Simulation summary

The Y$_\text{Ge}$-V$_\text{O}$ complex in hexagonal GeO$_2$ (charge 0, spin 1/2, about C1 symmetry, nucleus: O with 2 Ge at 1.77 to 1.78 Å and 1 Y at 2.90 Å, 1.78 Å from the atom with the most spin) was studied in DFT-HSE06 (remark: this charge is never the stable one), where its principal component of A(¹⁷O) with the smallest absolute value equals -25.1 MHz, its intermediate-magnitude principal value of the ¹⁷O hyperfine tensor equals -25.9 MHz, its ¹⁷O principal hyperfine coupling constant (largest in magnitude) equals -77.2 MHz and its core spin-polarisation contribution to A$_{iso}$(¹⁷O) equals 13.6 MHz.

Within DFT-HSE06, the Nb$_\text{Hf}$-Y$_\text{Hf}$ complex in m-HfO$_2$ (charge +1, spin 1/2, about C1 symmetry, nucleus: O with 3 Hf at 2.03 to 2.16 Å, 2.74 Å from the atom with the most spin) is found to have a principal component of A(¹⁷O) with the smallest absolute value of -0.08 MHz, an intermediate-magnitude principal value of the ¹⁷O hyperfine tensor of 0.29 MHz, a ¹⁷O principal hyperfine coupling constant (largest in magnitude) of -31.3 MHz and a core spin-polarisation contribution to A$_{iso}$(¹⁷O) of 8.80 MHz.

The Hf$_\text{Al}$-Y$_\text{Al}$ complex in alpha-Al$_2$O$_3$ (charge 0, spin 1/2, about C3 symmetry, nucleus: O with 3 Al at 1.81 to 1.96 Å and 1 Y at 2.09 Å, 4.05 Å from the atom with the most spin, mean of 3 alike) was studied in DFT-HSE06, where its principal component of A(¹⁷O) with the smallest absolute value equals -0.70 MHz, its intermediate-magnitude principal value of the ¹⁷O hyperfine tensor equals -0.78 MHz, its ¹⁷O principal hyperfine coupling constant (largest in magnitude) equals -3.22 MHz and its core spin-polarisation contribution to A$_{iso}$(¹⁷O) equals 0.35 MHz.

Within DFT-HSE06, C$_\text{O}$ in β-Ga$_2$O$_3$ (charge -1, spin 1/2, on the O site with 3 Ga at a mean 1.87 Å, about Cs symmetry, nucleus: O with 3 Ga at 1.87 to 1.94 Å, 3.06 Å from the atom with the most spin, mean of 2 alike) is found to have a principal component of A(¹⁷O) with the smallest absolute value of -4.84 MHz, an intermediate-magnitude principal value of the ¹⁷O hyperfine tensor of -5.00 MHz, a ¹⁷O principal hyperfine coupling constant (largest in magnitude) of -11.7 MHz and a core spin-polarisation contribution to A$_{iso}$(¹⁷O) of 1.51 MHz.

Within DFT-HSE06, Ag$_\text{Ti}$ in tetragonal SrTiO$_3$ (I4/mcm) (charge 0, spin 1/2, about C1 symmetry, nucleus: O with 1 Ag at 1.97 Å, 1 Ti at 2.02 Å and 3 Sr at 2.59 to 2.83 Å, 1.97 Å from the atom with the most spin) (remark: this charge is never the stable one; some of the distortion may be the host's own) is found to have a principal component of A(¹⁷O) with the smallest absolute value of -6.62 MHz, an intermediate-magnitude principal value of the ¹⁷O hyperfine tensor of -6.67 MHz, a ¹⁷O principal hyperfine coupling constant (largest in magnitude) of -28.2 MHz and a core spin-polarisation contribution to A$_{iso}$(¹⁷O) of 5.50 MHz.

Within DFT-HSE06, Pd$_\text{Zr}$ in monoclinic ZrO$_2$ (charge +2, spin 1, about C1 symmetry, nucleus: O with 1 Pd at 2.10 Å and 3 Zr at 2.20 to 2.53 Å, 3.13 Å from the atom with the most spin) (remark: a lower, rearranged state exists) is found to have a principal component of A(¹⁷O) with the smallest absolute value of -1.13 MHz, an intermediate-magnitude principal value of the ¹⁷O hyperfine tensor of -1.92 MHz, a ¹⁷O principal hyperfine coupling constant (largest in magnitude) of -15.5 MHz and a core spin-polarisation contribution to A$_{iso}$(¹⁷O) of 4.01 MHz.

Within DFT-HSE06, Al$_\text{Y}$ in cubic Y$_2$O$_3$ (Ia$\bar{3}$) (charge +2, spin 1, on the Y site with 6 O at a mean 2.28 Å, about C2 symmetry, nucleus: O with 4 Y at 2.22 to 2.38 Å, 2.74 Å from the atom with the most spin, mean of 2 alike) is found to have a principal component of A(¹⁷O) with the smallest absolute value of -0.77 MHz, an intermediate-magnitude principal value of the ¹⁷O hyperfine tensor of -0.86 MHz, a ¹⁷O principal hyperfine coupling constant (largest in magnitude) of -20.3 MHz and a core spin-polarisation contribution to A$_{iso}$(¹⁷O) of 5.51 MHz.

Within DFT-HSE06, Al on Si's site next to S on O's site in alpha-quartz SiO2 (P3221) (charge 0, spin 1/2, about C1 symmetry, nucleus: O with 1 Si at 1.59 Å and 1 Al at 1.69 Å, 3.01 Å from the atom with the most spin) is found to have a principal component of A(¹⁷O) with the smallest absolute value of 2.04 MHz, an intermediate-magnitude principal value of the ¹⁷O hyperfine tensor of 2.11 MHz, a ¹⁷O principal hyperfine coupling constant (largest in magnitude) of -7.18 MHz and a core spin-polarisation contribution to A$_{iso}$(¹⁷O) of 2.35 MHz.

Within DFT-HSE06, the Al$_\text{Ti}$-Y$_\text{Ti}$ complex in anatase TiO$_2$ (I4$_1$/amd) (charge -1, spin 1/2, about Cs symmetry, nucleus: O with 1 Al at 2.03 Å, 1 Ti at 2.16 Å and 1 Y at 2.34 Å, with the most spin) (remark: this charge is never the stable one) is found to have a principal component of A(¹⁷O) with the smallest absolute value of 80.5 MHz, an intermediate-magnitude principal value of the ¹⁷O hyperfine tensor of 82.7 MHz, a ¹⁷O principal hyperfine coupling constant (largest in magnitude) of -313 MHz and a core spin-polarisation contribution to A$_{iso}$(¹⁷O) of 112 MHz.